Relaxed structures from a DFT study of interstitial H near the interface of amorphous Al2O3 on monolayer MoS2

They can include metastable forms and reference structures, such as a clean host or a free molecule. Learned potentials proposed many of the starting structures, and made any amorphous part.

A periodic cell (Al60H9Mo16O94S32, charge -1), relaxed in r2SCAN+rVV10:
211
Lattice="12.6898 0 0 0 10.9897 0 0 0 19.6064" pbc="T T T"
S 3.641 1.503 1.499
S 6.814 1.499 1.511
S 9.971 1.491 1.521
S 2.047 4.248 1.521
S 5.225 4.246 1.504
S 8.395 4.245 1.501
S 11.571 4.246 1.493
S 0.467 6.996 1.478
S 3.652 6.992 1.494
S 6.812 6.995 1.512
S 9.972 7.005 1.502
S 2.07 9.736 1.506
S 5.231 9.74 1.511
S 8.393 9.746 1.515
S 11.539 9.746 1.516
S 0.436 1.512 1.57
Mo 2.056 6.088 3.047
Mo 11.57 6.085 3.042
Mo 0.455 8.825 3.041
Mo 2.057 0.588 3.058
Mo 5.224 0.586 3.065
Mo 8.392 0.584 3.082
Mo 11.553 0.58 3.085
Mo 3.638 3.333 3.066
Mo 6.809 3.332 3.068
Mo 9.985 3.334 3.059
Mo 0.461 3.353 3.088
Mo 5.225 6.073 3.066
Mo 8.397 6.075 3.063
Mo 3.651 8.815 3.063
Mo 6.815 8.827 3.074
Mo 9.975 8.83 3.078
S 0.466 1.505 4.633
S 3.639 1.497 4.613
S 6.802 1.503 4.633
S 9.978 1.511 4.635
S 5.222 4.243 4.628
S 8.4 4.244 4.625
S 2.057 4.275 4.622
S 11.561 4.279 4.604
S 0.467 6.999 4.603
S 3.638 6.987 4.621
S 6.812 6.99 4.626
S 9.989 6.991 4.616
S 2.042 9.722 4.578
S 5.224 9.744 4.627
S 8.394 9.741 4.643
S 11.575 9.733 4.627
H 2.006 10.622 6.531
H 8.354 6.986 6.759
H 9.222 2.29 7.226
H 3.293 2.376 7.258
O 2.317 2.666 7.286
O 11.348 3.603 7.36
O 2.346 10.919 7.39
O 10.556 9.226 7.636
O 11.652 6.664 7.682
O 8.528 6.945 7.71
O 12.397 0.691 7.817
O 4.768 2.077 7.755
O 0.766 8.963 7.846
O 9.554 1.762 7.96
O 6.658 4.607 8.013
O 1.073 5.395 8.032
Al 1.415 1.335 8.143
O 3.857 4.826 8.097
Al 11.995 4.981 8.125
Al 10.232 7.638 8.181
Al 12.007 9.945 8.214
Al 11.411 2.142 8.276
Al 0.787 7.205 8.266
O 2.748 7.621 8.267
Al 5.259 3.652 8.394
Al 2.178 4.073 8.436
Al 2.548 9.418 8.448
O 4.605 9.936 8.434
Al 7.139 6.125 8.614
O 5.631 7.182 8.593
Al 5.199 0.658 8.693
Al 3.964 6.459 8.748
O 6.861 1.145 9.143
O 0.544 2.792 9.062
Al 8.573 1.476 9.429
Al 5.571 8.775 9.392
O 2.39 1.141 9.615
O 11.558 4.939 9.863
O 10.099 7.348 9.892
O 10.985 2.017 10.04
O 0.272 7.376 9.969
O 12.022 9.97 10
O 2.597 3.791 10.133
O 9.4 0.128 10.202
O 5.25 3.43 10.186
O 2.201 9.689 10.213
O 7.62 6.247 10.314
O 6.936 9.401 10.278
O 4.881 0.595 10.5
O 3.681 6.216 10.503
Al 1.563 2.394 10.594
O 8.043 2.618 10.705
Al 11.672 3.456 10.794
Al 11.53 6.556 10.767
Al 3.14 0.207 10.941
Al 11.263 0.351 10.876
Al 6.21 1.977 10.874
O 4.685 8.608 10.905
Al 0.593 8.915 10.878
Al 3.969 4.495 11.085
Al 8.28 10.181 11.141
Al 8.935 7.258 11.331
O 0.275 0.891 11.38
Al 3.421 7.614 11.624
O 0.459 3.275 11.797
Al 6.85 5.661 11.78
Al 5.653 10.002 11.765
O 9.205 8.922 11.912
O 7.068 0.244 12.025
O 2.635 1.738 12.109
O 10.498 3.653 12.115
O 10.225 6.315 12.077
O 1.761 8.009 12.13
Al 8.816 3.158 12.169
O 12.562 5.746 12.213
O 12.016 8.398 12.213
O 5.317 5.021 12.257
O 3.926 10.408 12.42
O 5.866 2.347 12.63
O 2.862 4.444 12.61
O 10.633 10.944 12.561
O 7.697 4.384 12.735
O 7.713 6.879 12.732
Al 0.8 1.581 12.902
Al 0.988 4.478 13.07
Al 10.929 5.09 13.125
Al 0.453 7.212 13.096
Al 10.641 9.218 13.129
O 6.196 9.087 13.22
O 8.823 1.853 13.34
O 4.002 7.181 13.307
Al 3.213 2.772 13.589
Al 7.057 1.314 13.659
Al 6.065 3.899 13.694
O 1.47 0.125 13.821
Al 10.314 1.094 13.89
Al 3.186 10.896 13.881
O 12.04 1.572 14.037
Al 3.359 5.655 14.006
O 1.482 2.921 14.105
Al 8.057 5.863 14.137
O 1.544 5.95 14.097
Al 4.885 8.444 14.173
O 12.175 4.409 14.273
O 9.633 5.038 14.344
O 4.314 3.968 14.469
O 9.43 8.76 14.528
O 3.779 1.375 14.647
O 11.999 7.116 14.602
O 11.901 9.649 14.589
O 6.816 2.696 14.838
O 6.51 5.349 14.818
Al 7.461 9.187 14.788
O 6.961 10.967 14.829
O 3.627 9.542 14.935
Al 0.211 0.014 15.033
Al 12.518 2.871 15.353
O 10.035 0.424 15.462
O 5.976 8.291 15.517
Al 12.685 5.671 15.661
O 8.4 6.713 15.748
Al 10.115 7.178 15.691
O 3.609 5.927 15.813
Al 12.524 8.429 15.858
O 10.736 2.862 15.956
Al 9.896 4.397 16.029
Al 4.415 4.401 16.241
O 1.075 9.712 16.249
O 0.4 1.319 16.252
Al 9.849 9.84 16.279
Al 4.058 1.514 16.412
O 10.979 5.734 16.435
O 0.63 4.148 16.453
O 0.932 7.066 16.528
Al 2.824 9.594 16.504
O 8.106 9.64 16.512
Al 7.037 2.829 16.597
Al 7.065 5.604 16.614
Al 7.024 0.114 16.675
O 10.917 8.432 16.685
O 3.333 3.092 16.812
O 8.314 4.232 16.763
O 5.704 1.399 16.909
O 8.152 1.492 17.096
Al 9.972 1.534 17.061
O 5.894 4.163 17.06
Al 2.584 6.674 17.091
O 2.968 0.277 17.164
Al 5.515 8.155 17.207
O 3.572 8.203 17.324
Al 1.918 3.864 17.598
Al 1.284 0.792 17.655
O 6.266 6.727 17.706
O 5.845 9.874 17.702
O 10.312 10.836 17.77
O 2.517 5.355 18.196
H 5.288 10.324 18.345
H 10.495 2.336 18.402
H 11.035 10.704 18.391
O 1.467 2.386 18.525
H 0.439 9.845 18.668
O 0.463 10.794 18.803
H 0.866 2.418 19.29

A periodic cell (Al60H9Mo16O94S32, charge -1), relaxed in r2SCAN+rVV10:
211
Lattice="12.6898 0 0 0 10.9897 0 0 0 19.6064" pbc="T T T"
H 8.796 2.358 0.343
S 9.758 1.806 1.211
S 3.566 1.713 1.512
S 6.714 1.719 1.47
S 1.981 4.442 1.539
S 5.147 4.463 1.493
S 8.311 4.488 1.466
S 11.545 4.454 1.481
S 0.415 7.207 1.496
S 3.589 7.197 1.501
S 6.75 7.21 1.5
S 9.927 7.218 1.497
S 2.005 9.949 1.549
S 8.356 9.928 1.484
S 5.168 9.951 1.498
S 0.337 1.689 1.615
S 11.491 9.996 1.568
Mo 8.348 0.823 2.974
Mo 6.743 3.549 3.035
Mo 9.905 3.525 2.975
Mo 8.339 6.292 3.048
Mo 11.51 6.283 3.038
Mo 2.006 0.804 3.096
Mo 5.162 0.795 3.056
Mo 0.407 3.539 3.107
Mo 3.584 3.541 3.075
Mo 2.003 6.287 3.062
Mo 5.172 6.283 3.061
Mo 0.396 9.015 3.081
Mo 3.605 9.019 3.067
Mo 6.761 9.045 3.051
Mo 9.938 9.031 3.082
Mo 11.535 0.756 3.223
S 3.607 1.707 4.628
S 6.78 1.708 4.581
S 9.886 1.733 4.579
S 8.352 4.438 4.58
S 2.003 4.471 4.639
S 5.182 4.452 4.621
S 11.473 4.464 4.581
S 0.406 7.175 4.619
S 3.593 7.193 4.625
S 6.766 7.211 4.613
S 9.928 7.187 4.613
S 2.002 9.92 4.595
S 5.186 9.955 4.618
S 8.343 9.981 4.598
S 0.442 1.721 4.696
S 11.519 9.89 4.687
H 2.029 10.657 6.569
H 8.364 6.961 6.762
H 9.041 1.802 6.987
H 3.22 2.325 7.31
O 11.4 3.505 7.33
O 2.253 2.635 7.37
O 2.294 10.908 7.471
O 11.665 6.581 7.703
O 8.534 6.889 7.714
O 10.55 9.151 7.686
O 12.354 0.641 7.837
O 9.448 1.602 7.838
O 4.73 2.039 7.79
O 0.765 8.894 7.87
O 6.661 4.557 8.023
Al 11.224 2.011 8.131
O 3.874 4.791 8.107
Al 12.018 4.886 8.113
O 1.087 5.342 8.065
Al 1.343 1.315 8.232
Al 10.241 7.549 8.19
Al 12.009 9.872 8.22
Al 0.78 7.141 8.297
O 2.744 7.573 8.324
Al 5.267 3.606 8.403
O 4.567 9.889 8.439
Al 2.22 4.062 8.47
Al 2.528 9.375 8.468
Al 7.142 6.076 8.608
O 5.635 7.137 8.589
Al 5.175 0.608 8.69
Al 3.978 6.417 8.765
O 6.845 1.066 9.129
O 0.515 2.767 9.231
Al 8.566 1.398 9.39
Al 5.548 8.728 9.375
O 2.367 1.103 9.675
O 10.857 1.931 9.898
O 11.59 4.825 9.853
O 10.122 7.219 9.901
O 0.258 7.308 10.011
O 12.037 9.904 10.012
O 9.376 0.034 10.171
O 5.28 3.394 10.204
O 2.656 3.77 10.158
O 2.18 9.65 10.243
O 7.618 6.195 10.316
O 6.913 9.342 10.253
O 4.876 0.546 10.507
O 3.73 6.164 10.529
O 8.04 2.568 10.633
Al 1.647 2.4 10.655
Al 11.815 3.252 10.65
Al 11.549 6.393 10.749
Al 11.215 0.288 10.804
Al 6.223 1.923 10.861
O 4.673 8.569 10.898
Al 0.593 8.848 10.909
Al 3.146 0.144 10.954
Al 4.02 4.454 11.116
Al 8.255 10.096 11.101
Al 8.958 7.146 11.321
O 0.13 0.952 11.388
Al 3.443 7.558 11.641
O 0.522 3.257 11.841
Al 6.859 5.609 11.788
Al 5.651 9.949 11.755
O 9.195 8.832 11.858
O 7.078 0.176 12.005
O 10.59 3.517 12.022
O 2.628 1.674 12.144
Al 8.867 3.123 12.057
O 10.256 6.215 12.101
O 1.783 7.933 12.145
O 5.339 4.969 12.303
O 12.59 5.708 12.258
O 12.077 8.429 12.33
O 3.929 10.35 12.429
O 10.649 10.841 12.503
O 5.889 2.282 12.631
O 2.898 4.386 12.646
O 7.733 4.314 12.678
O 7.763 6.796 12.744
Al 0.76 1.555 12.909
Al 10.58 9.129 13.047
Al 1.027 4.44 13.101
Al 10.972 4.926 13.09
Al 0.482 7.175 13.143
O 8.84 1.81 13.204
O 6.233 9.022 13.193
O 4.035 7.136 13.322
Al 7.105 1.248 13.626
Al 3.227 2.709 13.627
Al 10.338 1.062 13.715
Al 6.105 3.818 13.702
O 1.428 0.04 13.772
Al 3.165 10.823 13.88
Al 3.415 5.598 14.022
O 12.019 1.56 14.09
O 1.499 2.861 14.144
Al 8.141 5.725 14.104
O 1.582 5.885 14.152
Al 4.94 8.396 14.177
O 12.207 4.349 14.316
O 9.665 4.787 14.312
O 4.354 3.887 14.504
O 9.479 8.653 14.475
O 3.76 1.293 14.666
O 12.113 7.151 14.677
O 6.901 2.617 14.829
O 6.588 5.253 14.805
Al 7.519 9.142 14.765
O 6.971 10.905 14.811
O 3.698 9.503 14.942
O 11.719 9.757 14.906
Al 0.289 10.937 15.096
O 9.789 0.44 15.22
Al 12.618 2.827 15.396
O 6.058 8.243 15.509
Al 0.079 5.639 15.679
O 8.496 6.564 15.719
O 3.676 5.887 15.811
Al 10.158 7.129 15.767
Al 9.934 4.345 16.043
Al 12.566 8.374 16.005
Al 10.057 9.804 16.034
O 1.19 9.602 16.129
O 10.828 2.818 16.24
O 0.533 1.282 16.26
Al 4.419 4.34 16.285
Al 4.103 1.431 16.42
O 11.032 5.67 16.408
O 8.272 9.624 16.439
O 0.7 4.111 16.495
Al 2.906 9.528 16.518
Al 7.043 2.751 16.597
Al 7.118 5.507 16.592
O 0.988 6.992 16.637
Al 7.091 0.018 16.659
Al 9.877 1.394 16.694
O 3.366 2.999 16.829
O 8.36 4.129 16.786
O 10.921 8.351 16.774
O 5.761 1.317 16.887
O 5.927 4.089 17.048
Al 2.668 6.622 17.116
O 3.026 0.199 17.209
O 8.186 1.44 17.157
Al 5.599 8.077 17.202
O 3.667 8.143 17.327
O 10.598 10.981 17.479
Al 1.987 3.81 17.646
Al 1.38 0.792 17.702
O 6.349 6.644 17.675
O 5.972 9.785 17.701
H 11.368 10.823 18.064
O 2.699 5.271 18.179
H 5.517 10.192 18.449
O 1.534 2.356 18.585
O 0.351 10.727 18.575
H 1.044 2.34 19.438
H 0.576 10.223 19.359

A periodic cell (Al60H9Mo16O94S32, charge +1), relaxed in r2SCAN+rVV10:
211
Lattice="12.6898 0 0 0 10.9897 0 0 0 19.6064" pbc="T T T"
H 9.916 7.164 0.215
S 3.593 1.608 1.514
S 6.749 1.612 1.508
S 9.931 1.62 1.513
S 2.003 4.348 1.535
S 5.163 4.349 1.508
S 8.331 4.337 1.494
S 11.541 4.335 1.493
S 0.449 7.107 1.473
S 3.599 7.097 1.5
S 6.732 7.108 1.501
S 2.028 9.845 1.518
S 5.177 9.85 1.515
S 8.329 9.879 1.5
S 11.509 9.881 1.506
S 0.403 1.623 1.582
S 9.925 7.123 1.576
Mo 8.304 6.167 3.043
Mo 11.565 6.175 3.026
Mo 0.403 8.933 3.043
Mo 2.012 0.694 3.074
Mo 5.175 0.693 3.074
Mo 8.337 0.704 3.066
Mo 11.513 0.697 3.082
Mo 3.59 3.436 3.081
Mo 6.755 3.438 3.068
Mo 0.415 3.457 3.104
Mo 9.937 3.46 3.061
Mo 2.013 6.194 3.057
Mo 5.17 6.18 3.068
Mo 3.604 8.918 3.071
Mo 6.768 8.937 3.07
Mo 9.928 8.994 3.06
S 0.418 1.612 4.648
S 3.594 1.599 4.632
S 6.756 1.614 4.635
S 9.927 1.63 4.621
S 2.011 4.377 4.643
S 5.175 4.351 4.637
S 8.342 4.36 4.625
S 11.515 4.395 4.617
S 0.42 7.106 4.608
S 3.591 7.092 4.632
S 6.758 7.098 4.625
S 9.94 7.107 4.559
S 1.992 9.822 4.583
S 5.18 9.848 4.633
S 8.347 9.868 4.636
S 11.523 9.853 4.63
H 1.902 10.592 6.591
H 8.318 7.008 6.766
H 9.128 2.25 7.175
H 3.241 2.33 7.298
O 2.263 2.633 7.326
O 11.383 3.534 7.311
O 2.295 10.895 7.422
O 10.556 9.156 7.621
O 11.653 6.597 7.668
O 8.519 6.901 7.706
O 12.365 0.645 7.813
O 4.726 2.037 7.755
O 0.762 8.906 7.836
O 9.491 1.715 7.888
O 6.647 4.559 7.985
O 1.078 5.351 8.039
O 3.854 4.786 8.097
Al 12.008 4.914 8.106
Al 1.367 1.306 8.199
Al 11.322 2.067 8.213
Al 10.234 7.566 8.176
Al 12.003 9.881 8.207
Al 0.788 7.156 8.288
O 2.737 7.576 8.296
Al 5.253 3.606 8.394
O 4.549 9.892 8.429
Al 2.193 4.05 8.46
Al 2.544 9.381 8.462
Al 7.124 6.074 8.602
O 5.618 7.135 8.576
Al 5.163 0.615 8.69
Al 3.958 6.413 8.761
O 6.833 1.087 9.113
O 0.5 2.759 9.156
Al 8.547 1.425 9.388
Al 5.533 8.728 9.371
O 2.376 1.107 9.644
O 11.577 4.86 9.843
O 10.109 7.243 9.883
O 10.92 1.947 9.973
O 0.253 7.328 9.991
O 12.023 9.906 9.991
O 9.378 0.065 10.147
O 5.252 3.391 10.187
O 2.61 3.758 10.152
O 6.901 9.357 10.229
O 2.179 9.654 10.226
O 7.607 6.19 10.303
O 4.867 0.55 10.499
O 3.699 6.165 10.518
Al 1.596 2.37 10.635
O 8.024 2.589 10.636
Al 11.756 3.333 10.707
Al 11.538 6.439 10.747
Al 11.248 0.298 10.813
Al 6.206 1.93 10.862
O 4.669 8.565 10.898
Al 0.595 8.867 10.899
Al 3.135 0.153 10.951
Al 3.986 4.452 11.103
Al 8.241 10.126 11.064
Al 8.931 7.161 11.3
O 0.211 0.89 11.387
Al 3.432 7.559 11.64
O 0.484 3.244 11.827
Al 6.838 5.621 11.78
O 9.165 8.852 11.824
Al 5.643 9.954 11.753
O 7.067 0.191 11.989
O 10.546 3.58 12.039
O 2.621 1.678 12.138
Al 8.838 3.14 12.068
O 10.249 6.272 12.099
O 1.772 7.946 12.138
O 12.575 5.718 12.246
O 5.32 4.971 12.28
O 12.061 8.434 12.308
O 3.921 10.355 12.425
O 10.658 10.843 12.497
O 5.881 2.294 12.628
O 2.871 4.399 12.639
O 7.714 4.336 12.693
O 7.74 6.816 12.728
Al 0.776 1.536 12.916
Al 10.542 9.118 12.988
Al 1.006 4.441 13.087
Al 10.951 4.983 13.098
Al 0.47 7.188 13.132
O 8.837 1.818 13.206
O 6.222 9.037 13.198
O 4.02 7.137 13.325
Al 7.095 1.262 13.622
Al 3.219 2.719 13.611
Al 10.334 1.06 13.712
Al 6.096 3.835 13.687
O 1.436 0.039 13.817
Al 3.173 10.832 13.884
Al 3.385 5.608 14.023
O 12.02 1.557 14.086
O 1.487 2.869 14.132
Al 8.113 5.763 14.104
O 1.556 5.896 14.151
Al 4.928 8.398 14.176
O 12.189 4.366 14.306
O 9.653 4.853 14.32
O 4.347 3.903 14.48
O 9.496 8.672 14.459
O 3.762 1.311 14.663
O 12.091 7.172 14.673
O 6.891 2.639 14.827
O 6.564 5.278 14.815
Al 7.507 9.155 14.761
O 6.971 10.921 14.808
O 3.674 9.499 14.946
O 11.743 9.774 14.964
Al 0.278 10.98 15.121
O 9.8 0.448 15.225
Al 12.611 2.854 15.382
O 6.048 8.248 15.51
Al 0.081 5.664 15.662
O 8.482 6.612 15.715
Al 10.164 7.146 15.729
O 3.652 5.879 15.829
Al 9.937 4.371 16.036
Al 12.558 8.403 16.006
Al 10.06 9.814 16.028
O 10.826 2.841 16.227
Al 4.46 4.351 16.239
O 0.528 1.325 16.272
O 1.165 9.666 16.28
Al 4.114 1.461 16.411
O 11.034 5.693 16.415
O 8.274 9.639 16.436
O 0.703 4.138 16.476
Al 2.912 9.544 16.53
Al 7.1 0.044 16.648
Al 7.052 2.781 16.593
Al 7.125 5.544 16.597
O 0.988 7.032 16.621
Al 9.877 1.42 16.685
O 3.39 3.04 16.826
O 8.367 4.165 16.791
O 10.907 8.355 16.792
O 5.766 1.341 16.895
O 5.939 4.121 17.063
Al 2.658 6.636 17.128
O 3.055 0.222 17.217
O 8.19 1.467 17.152
Al 5.607 8.1 17.204
O 3.671 8.157 17.347
O 10.593 0.026 17.506
Al 1.997 3.843 17.613
Al 1.395 0.792 17.682
O 6.382 6.686 17.709
O 5.983 9.815 17.703
H 11.373 10.919 18.078
O 2.614 5.317 18.238
H 5.407 10.286 18.315
O 1.557 2.375 18.56
H 0.505 9.898 18.79
O 0.419 10.853 18.772
H 1.007 2.396 19.361

A periodic cell (Al60H9Mo16O94S32, charge -1), relaxed in r2SCAN+rVV10:
211
Lattice="12.6898 0 0 0 10.9897 0 0 0 19.6064" pbc="T T T"
H 9.9 5.936 0.333
S 9.899 7.036 1.212
S 3.569 1.734 1.522
S 6.739 1.716 1.516
S 9.905 1.705 1.538
S 8.31 4.437 1.483
S 11.509 4.441 1.487
S 1.966 4.469 1.529
S 5.147 4.472 1.502
S 3.574 7.226 1.497
S 0.403 7.25 1.472
S 6.726 7.252 1.494
S 1.987 9.977 1.536
S 5.169 9.98 1.516
S 0.361 1.729 1.591
S 8.362 9.95 1.558
S 11.419 9.95 1.571
Mo 1.976 6.316 3.046
Mo 8.356 6.306 2.982
Mo 11.46 6.318 2.972
Mo 1.985 0.826 3.085
Mo 5.152 0.818 3.078
Mo 8.309 0.815 3.098
Mo 11.486 0.808 3.121
Mo 0.39 3.576 3.104
Mo 3.564 3.569 3.075
Mo 6.729 3.557 3.067
Mo 9.908 3.564 3.056
Mo 5.157 6.304 3.053
Mo 0.364 9.065 3.068
Mo 3.583 9.051 3.064
Mo 6.75 9.075 3.085
Mo 9.897 9.099 3.217
S 3.573 1.736 4.628
S 6.725 1.747 4.646
S 9.896 1.759 4.639
S 1.982 4.511 4.635
S 5.154 4.487 4.626
S 8.326 4.508 4.594
S 11.474 4.543 4.585
S 0.368 7.217 4.587
S 3.568 7.218 4.611
S 6.761 7.213 4.599
S 9.907 7.195 4.589
S 1.974 9.949 4.587
S 5.15 9.972 4.636
S 0.397 1.745 4.661
S 8.284 10.002 4.699
S 11.524 9.985 4.695
H 2.026 10.646 6.565
H 8.397 6.879 6.74
H 9.037 1.801 6.993
H 3.213 2.314 7.297
O 11.404 3.494 7.319
O 2.247 2.625 7.361
O 2.296 10.897 7.466
O 11.67 6.571 7.694
O 8.542 6.859 7.7
O 10.555 9.137 7.67
O 12.356 0.631 7.831
O 9.448 1.598 7.84
O 4.727 2.026 7.783
O 0.767 8.885 7.862
O 6.659 4.541 8.013
Al 11.227 2.002 8.126
O 3.872 4.778 8.101
Al 12.019 4.877 8.101
O 1.089 5.331 8.057
Al 1.344 1.302 8.228
Al 10.242 7.535 8.175
Al 12.01 9.861 8.21
Al 0.782 7.131 8.288
O 2.745 7.562 8.317
Al 5.264 3.593 8.395
O 4.566 9.877 8.434
Al 2.218 4.05 8.465
Al 2.531 9.364 8.461
Al 7.144 6.061 8.594
O 5.636 7.123 8.581
Al 5.173 0.595 8.684
Al 3.978 6.405 8.757
O 6.844 1.055 9.121
O 0.516 2.757 9.225
Al 8.563 1.387 9.387
Al 5.549 8.715 9.368
O 2.368 1.093 9.669
O 11.589 4.816 9.842
O 10.863 1.92 9.895
O 10.122 7.211 9.888
O 0.26 7.299 10.002
O 12.036 9.893 10.002
O 9.376 0.024 10.165
O 5.278 3.382 10.196
O 2.654 3.759 10.153
O 6.914 9.331 10.243
O 2.181 9.639 10.236
O 7.619 6.183 10.303
O 4.877 0.533 10.501
O 3.729 6.154 10.521
Al 1.646 2.388 10.65
O 8.039 2.558 10.628
Al 11.815 3.246 10.643
Al 11.549 6.385 10.737
Al 11.219 0.278 10.798
Al 3.146 0.132 10.948
Al 6.221 1.913 10.855
O 4.675 8.557 10.892
Al 0.594 8.839 10.9
Al 4.019 4.444 11.108
Al 8.254 10.086 11.092
Al 8.958 7.135 11.307
O 0.137 0.935 11.383
Al 3.443 7.548 11.634
Al 5.651 9.938 11.749
O 0.52 3.245 11.834
Al 6.86 5.598 11.775
O 9.195 8.821 11.846
O 7.078 0.165 11.998
O 10.589 3.51 12.012
O 2.629 1.664 12.139
Al 8.868 3.112 12.05
O 10.257 6.207 12.089
O 1.783 7.923 12.138
O 12.59 5.698 12.249
O 5.34 4.959 12.292
O 12.076 8.42 12.322
O 3.929 10.339 12.423
O 10.65 10.83 12.496
O 5.889 2.272 12.624
O 2.897 4.378 12.639
O 7.734 4.304 12.67
O 7.763 6.786 12.73
Al 0.762 1.543 12.904
Al 10.576 9.117 13.032
Al 1.026 4.429 13.094
Al 10.973 4.919 13.079
Al 0.48 7.165 13.134
O 8.841 1.8 13.197
O 6.234 9.012 13.187
O 4.035 7.126 13.316
Al 7.106 1.239 13.62
Al 3.228 2.7 13.62
Al 10.339 1.05 13.71
Al 6.106 3.809 13.692
O 1.43 0.029 13.771
Al 3.167 10.814 13.876
Al 3.413 5.59 14.015
O 12.02 1.551 14.082
O 1.499 2.852 14.137
Al 8.141 5.719 14.092
O 1.58 5.876 14.144
Al 4.94 8.386 14.172
O 12.206 4.34 14.307
O 9.666 4.782 14.302
O 4.357 3.879 14.493
O 9.484 8.645 14.465
O 3.761 1.285 14.66
O 12.11 7.143 14.67
O 6.902 2.61 14.821
O 6.588 5.247 14.795
Al 7.519 9.134 14.761
O 6.971 10.897 14.805
O 3.697 9.493 14.938
O 11.724 9.749 14.909
Al 0.292 10.929 15.096
O 9.791 0.431 15.215
Al 12.617 2.819 15.388
O 6.057 8.236 15.506
Al 0.08 5.632 15.669
O 8.498 6.56 15.705
O 3.675 5.877 15.804
Al 10.162 7.121 15.75
Al 9.936 4.336 16.032
Al 12.566 8.368 16.001
Al 10.06 9.796 16.029
O 1.192 9.598 16.139
O 10.83 2.809 16.231
O 0.534 1.277 16.254
Al 4.427 4.333 16.271
Al 4.106 1.423 16.415
O 11.033 5.661 16.4
O 8.274 9.615 16.43
O 0.702 4.105 16.484
Al 2.91 9.521 16.517
Al 7.046 2.744 16.589
Al 7.122 5.501 16.581
O 0.989 6.985 16.627
Al 7.093 0.011 16.653
Al 9.878 1.386 16.69
O 3.372 2.995 16.817
O 8.363 4.123 16.775
O 10.92 8.339 16.769
O 5.763 1.31 16.88
O 5.931 4.083 17.039
O 8.186 1.433 17.145
Al 2.669 6.615 17.11
O 3.028 0.193 17.205
Al 5.604 8.069 17.2
O 3.671 8.134 17.322
O 10.599 10.972 17.472
Al 1.994 3.807 17.63
Al 1.38 0.784 17.695
O 6.358 6.637 17.668
O 5.975 9.778 17.698
H 11.367 10.818 18.06
O 2.695 5.267 18.176
H 5.542 10.177 18.463
O 1.545 2.353 18.57
O 0.337 10.746 18.584
H 1.036 2.352 19.409
H 0.561 10.231 19.362
